1. AuO3Se (P-1), (010) face, Se termination above O, from the bulk band edges: HSE06 electron affinity 4.40 eV
2. rubidium lithium molybdate (Cc), missing lithium atom, under the most favorable growth conditions for the defect: r²SCAN with HSE06 band edges formation energy with Fermi level in mid gap 0.87 eV
3. niobium gallium carbide MAX phase, (10-11) face, C termination above Ga and, on the other side, Ga termination above Nb: r2SCAN mean surface energy 2.31 J/m², mean tensile surface stress averaged over directions 1.3 N/m
4. niobium(III) oxide (C2/c), (001) face, Nb termination above 3 O: r2SCAN work function 3.98 eV
5. HfSiO4 (I41/amd), interstitial Al: DD-RSH-CAM emission width at 300 K (hole capture at charge 0) 0.70 eV
6. aluminum tantalate (I4_1md), hydrogen interstitial defect: r²SCAN with HSE06 band edges transition level above valence band (+1/0) 3.65 eV, transition level below conduction band (+1/0) 0.63 eV
7. MoSi2-type Al2Fe, (110) face, Al2Fe termination above Al2Fe: r2SCAN work function 4.58 eV
8. Ca3Al2N4 (C2/c), Si on Al's site: r²SCAN with HSE06 band edges transition level above valence band (+1/0) 3.69 eV, transition level below conduction band (+1/0) 0.06 eV
9. C10H8Cl2N2OPb (C2), (101) surface, ending in H over H and HCl: r²SCAN+rVV10 calculated gap at face 2.17 eV
10. Heusler Ni2ScSn (Fm-3m), (110) face, Ni2ScSn termination above Ni2ScSn: r2SCAN surface energy 1.37 J/m2
11. copper(II) hexafluorotitanate (P-1), (001) face, a half layer of Cu termination above 3 F: r2SCAN tensile surface stress averaged over directions -0.1 N/m
12. beryllium diphosphide (C2/c), beryllium diffusing interstitially, ion charge: 2, path: the easiest: r²SCAN on a learned potential's paths migration barrier 0.55 eV
13. ordered SrZr0.75Ti0.25O3 (P-1), missing titanium atom, under the most favorable growth conditions for the defect: r²SCAN with HSE06 band edges formation energy with Fermi level at valence band top (charge +4) 2.04 eV, formation energy with Fermi level at valence band top (charge +3) 2.26 eV, formation energy with Fermi level at valence band top (charge +1) 4.92 eV, formation energy with Fermi level at valence band top (charge 0) 6.09 eV, formation energy with Fermi level at valence band top (charge -1) 7.99 eV, formation energy with Fermi level at valence band top (charge -2) 9.65 eV
14. CdZnTe2 (P3m1), Li on Zn's site: DD-RSH-CAM transition level above valence band (0/-1) 0.08 eV, transition level below conduction band (0/-1) 2.06 eV
15. ScPu2Br6 (C2/m): r²SCAN+rVV10 energy above hull 42 meV/atom, cohesive energy 4.05 eV/atom, density 6.19 g/cm³, formation energy with spin-orbit coupling -1.725 eV/atom
16. β-gallium oxide (C2/m), aluminum dopant on a gallium site paired with a hafnium dopant on a gallium site: HSE06 net spin moment (charge +1) 0 μB